DFT results

Task: estimate the r²SCAN+rVV10 result for Pmn21 AgCu2PS4(110) on Pmc21 ScAlN2(100) [wurtzite (11-20)].
Answer: ideal work of separation 1.15 J m-2, shortest distance across the interface 1.88 Å and interfacial dipole shift 1.52 eV

Task: estimate the HSE06 result for Ni substituting for Ti at the C54-TiSi2(311)/Si(111) interface (sheet concentration of 1.3×10¹⁴ atoms/cm²) (remark: another sort of site lies lower; the contact is strongly strained; an idealized interface; the same calculation in r2SCAN failed its lab check).
Answer: E(Si site, 1st atomic layer of Si) − E(main interface site) -0.63 eV, substitutional site energy on the Ti site in the first atomic layer of C54-TiSi2, relative to the main interface site 0.00 eV and impurity energy on the titanium sublattice deep inside the C54-TiSi2 layer, measured from the main interface site 1.51 eV

Task: estimate the r²SCAN with HSE06 band edges result for a HfRh/SiGe (110) Schottky junction (remark: this method failed its lab check).
Answer: ΦBn 0.69 eV and ΦBp 0.35 eV

Q: What does r²SCAN+rVV10 give for Fm-3m CoSi2(110) on P63/mmc Mo2GaC(0001)?
A: The ideal work of separation is 4.76 J m-2, the shortest distance across the interface is 2.29 Å and the contact potential difference Φ(CoSi2) − Φ(Mo2GaC) is 0.28 eV.

Task: estimate the r²SCAN+rVV10 with HSE06 band edges result for Nb2O5 (100) contacted by In (101) (remark: this method failed a lab check: a barrier's change between two metals on one substrate).
Answer: ΦBn 0.19 eV and ΦBp 3.91 eV

Task: estimate the r²SCAN+rVV10 result for the Cu3Sn (001)/Bi2O2Se (112) interface (remark: this method failed a lab check: work of separation).
Answer: ideal work of separation 0.83 J m-2

Task: estimate the r²SCAN+rVV10 with HSE06 band edges result for the Y (0001)–berlinite-type GaPO4 (01−12) interface.
Answer: ΦBn 1.17 eV

Q: What does r2SCAN give for a substitutional Zn impurity (Al or Ga site) at the Al0.25Ga0.75As/GaAs(001) interface (sheet concentration of 0.78×10¹⁴ atoms/cm²)?
A: The energy to transfer the dopant from the GaAs interior to the interface is 0.02 eV and the energy to transfer the dopant from the Al0.25Ga0.75As interior to the interface is -0.07 eV.